{"formula": "CuAlSSe", "sg": "Cc, monoclinic", "xc": "SevenNet-0 (machine-learned potential)", "Debye temperature from elastic constants [K]": 305.5}
{"formula": "AlBiS₂", "sg": "C2/c, monoclinic", "xc": "optB88-vdW", "Debye temperature from elastic constants [K]": 251.6}
{"formula": "InAl₃N₂As₂", "sg": "P3m1, trigonal", "xc": "DFT (PBEsol)", "Debye temperature from elastic constants [K]": 353.9}